First-principles data

Q: What does HISS give for CBr4N2S3 [Pna21] (at 3 GPa)?
A: The calculated VBM–CBM gap is 2.42 eV.

Task: estimate the HSE result for SrIn2CdCl6 [R3, #146].
Answer: cell volume per atom 31.4 Å³/atom

Task: estimate the r²SCAN result for AlB2-type tantalum diboride [P6/mmm, #191].
Answer: calculated VBM–CBM gap 0.00 eV
When it is measured, the band gap is 0 eV (metallic, no gap).

Task: estimate the r²SCAN result for ZnTiF6 (zinc hexafluorotitanate) [Fm-3m, #225].
Answer: cell volume per atom 14.6 Å³/atom

Q: What does PET-OMat-S (machine-learned potential) give for ordered TaGa0.75Al0.25 [Pmm2, #25]?
A: The cell volume per atom is 16.6 Å³/atom.

Task: estimate the HISS result for Pb3ZrTiRuO9 [Amm2, #38].
Answer: total magnetic moment per atom 0.13 μ_B/atom

Q: What does r2SCAN+D3(BJ) give for NaGaSe2 [Ibam, #72]?
A: The cell volume per atom is 22.4 Å³/atom.

Q: What does PET-OMAD-S (machine-learned potential) give for SnGeSi4 [Cm]?
A: The elastic Debye temperature θD is 373.8 K.

Q: What does GGA-PBEsol give for a sheet of WMoS3Se (-2% uniaxial strain in its plane, at right angles to a shortest lattice vector) (remark: doubtful)?
A: The IP is 5.85 eV.

Task: estimate the HSE06@PBE result for antifluorite magnesium silicide.
Answer: calculated VBM–CBM gap 0.60 eV
As measured, it has a band gap of 0.77 eV (antifluorite, 0 K, indirect).

Task: estimate the r²SCAN result for AgCu2In5 [Cm, #8].
Answer: calculated VBM–CBM gap 0.00 eV

Q: What does rVV10 give for C18H16Cl2N4Pd [P-1, #2] (under an applied pressure of 2 GPa)?
A: The calculated min. direct gap is 2.328 eV.

Task: estimate the GGA-PBEsol result for Mn3CoFe6Ni6 [I4mm, #107] (ε_[001] = +1.5%, uniaxial).
Answer: DOS within ~0.4 eV of EF 1.222 states/eV per atom, degree of spin polarisation around EF 8.78 %, maximum local spin moment 2.966 μ_B, E_strained − E_unstrained 1.520 meV/atom and uniaxial stress (tension positive) 3.121 GPa

Q: What does GGA-PBEsol give for W2PdPtNi2 [P4mm, #99]?
A: The DOS within ~0.2 eV of EF is 0.865 states/eV per atom, the G_Hill is 101.0 GPa, the aggregate Young's modulus Y (VRH) is 269.7 GPa, the elastic stiffness coefficient c11 is 467.5 GPa, the elastic stiffness coefficient c12 is 144.9 GPa and the elastic stiffness coefficient c13 is 219.1 GPa.

Task: estimate the GGA-PBEsol result for LaGa2 [Fd-3m, #227].
Answer: bulk modulus B0 74 GPa

Q: What does MACE-MPA-0+D3(BJ) (machine-learned potential) give for YAlB2O6 [R-3, #148]?
A: The bulk modulus B0 is 174 GPa.